We ran LAK on r²SCAN geometries on a Zn atom (neighbours O at 1.88 and 1.98 Å; H at 1.69 Å; nearest metal In at 2.66 Å; 1.69 Å from the defect) at an O vacancy holding one H (charge -1; as H on metal; the missing O was bonded to 2 In and 1 Zn; nearest metals Zn at 1.8 Å, In at 2.3 Å, In at 2.3 Å, Ga at 3.2 Å and Ga at 3.7 Å) in amorphous InGaZnO4 with a low mass density of 4.75 g cm⁻³ (remark: such values missed their lab check; a learned potential made the glass; metals trap two of the electrons, and in HSE06 such forms are almost never as stable as charge +1) and found that its quadrupole coupling C_Q of ⁶⁷Zn is 28.8 MHz and its field-gradient asymmetry η is 0.79.

We ran r²SCAN+rVV10 on MoO2Cl2 adsorbed on a full inhibitor layer of acetic acid (bound by AcOH + OH* → C2H3O2* + H2O; 0.7 per nm²) on methylated a-SiO2 (SiOCH model) with 2.8 Si-CH3 and 1.4 OH per nm² (1.45 nm² cell) (remark: not checked against measurements; one patch of a glass that a learned potential made; the slab may have a lower form) and found that its molecular adsorption energy (negative if bound) is -0.57 eV.

We ran PBEsol on HSE06 geometries on a silicon atom occupying a hafnium lattice site (SiHf) in monoclinic HfO2 in No. 14 (charge +1, spin 1/2, about C1 symmetry, nucleus: Hf with 7 O at 2.02 to 2.39 Å, 2.07 Å from the atom with the most spin) (remark: the isotropic part lacks core polarization) and found that its isotropic ¹⁷⁷Hf hyperfine coupling a is -15.6 MHz and its axial ¹⁷⁷Hf hyperfine coupling b (A∥ = a + 2b) is -0.63 MHz.